At the HSE06 on r²SCAN geometries level, an O atom (neighbours Ga at 1.84 Å (which has 3 O), In at 2.17 Å (6 O), In at 2.19 Å (6 O), Zn at 2.49 Å (5 O); 2.72 Å from the defect) at an O vacancy holding one H (charge 0; as H on metal; the missing O was bonded to 1 In, 1 Ga and 2 Zn; nearest metals Zn at 1.8 Å, Ga at 1.9 Å, Zn at 2.1 Å, In at 2.6 Å and Zn at 3.3 Å) in amorphous In-Ga-Zn oxide (In:Ga:Zn = 4:2:3) (remark: not checked against measurements; a learned potential made the glass; it may ionize in a larger cell; this form is never the stable one in HSE06) shows a Fermi contact coupling A_iso of ¹⁷O of -79.4 MHz, a ¹⁷O hyperfine tensor eigenvalue closest to zero of -71.3 MHz, a ¹⁷O hyperfine coupling Ayy (intermediate-magnitude principal value) of -71.5 MHz and a principal ¹⁷O hyperfine coupling constant of largest magnitude of -95.5 MHz.
At the HSE06 on r²SCAN geometries level, an O atom (neighbours Ga at 1.86 Å (which has 4 O), Ga at 1.87 Å (3 O), Ga at 2.04 Å (4 O); 2.04 Å from the defect) at an O vacancy holding one H (charge 0; as H on metal; the missing O was bonded to 2 Ga and 1 Zn; nearest metals Ga at 1.7 Å, Zn at 2.0 Å, Ga at 2.3 Å, Zn at 3.0 Å and Zn at 3.4 Å) in underdense amorphous InGaZnO₄ of density 5.24 g/cm³ (remark: not checked against measurements; a learned potential made the glass; it may ionize in a larger cell; this form is never the stable one in HSE06) shows a Fermi contact coupling A_iso of ¹⁷O of -49.1 MHz, a ¹⁷O hyperfine tensor eigenvalue closest to zero of -36.3 MHz, a ¹⁷O hyperfine coupling Ayy (intermediate-magnitude principal value) of -36.8 MHz and a principal ¹⁷O hyperfine coupling constant of largest magnitude of -74.3 MHz.
At the HSE06 on r²SCAN geometries level, an O atom (neighbours Ga at 1.85 Å (which has 4 O), Ga at 1.88 Å (3 O), Ga at 1.90 Å (5 O); 2.54 Å from the defect) at an O vacancy holding one H (charge 0; as H on metal; the missing O was bonded to 4 Ga; nearest metals Ga at 1.9 Å, Ga at 2.1 Å, Ga at 2.5 Å, Ga at 2.5 Å and Ga at 2.6 Å) in amorphous In-Ga mixed oxide with a molar In-to-Ga ratio of 1:5 (remark: not checked against measurements; a learned potential made the glass; it may ionize in a larger cell; this form is never the stable one in HSE06) shows a Fermi contact coupling A_iso of ¹⁷O of -90.0 MHz, a ¹⁷O hyperfine tensor eigenvalue closest to zero of -82.0 MHz, a ¹⁷O hyperfine coupling Ayy (intermediate-magnitude principal value) of -83.0 MHz and a principal ¹⁷O hyperfine coupling constant of largest magnitude of -106 MHz.
At the r2SCAN level, an O atom (neighbours Ga at 1.82 Å (which has 3 O), Ga at 1.91 Å (5 O), Zn at 1.97 Å (5 O); 2.67 Å from the defect) at an O vacancy with one H 2.5 Å away (charge 0; as H on metal; the missing O was bonded to 2 Ga and 1 Zn; the metals nearest to the vacant site are Ga at 1.7 Å, Ga at 1.8 Å, Zn at 2.4 Å, Ga at 2.9 Å and Ga at 3.1 Å) in amorphous Ga-Zn mixed oxide with a molar Ga-to-Zn ratio of 5:1 (remark: not checked against measurements; a learned potential made the glass; this form is never the stable one in HSE06) shows a Fermi contact coupling A_iso of ¹⁷O of -27.8 MHz, a ¹⁷O hyperfine tensor eigenvalue closest to zero of -14.8 MHz, a ¹⁷O hyperfine coupling Ayy (intermediate-magnitude principal value) of -15.5 MHz and a principal ¹⁷O hyperfine coupling constant of largest magnitude of -53.1 MHz.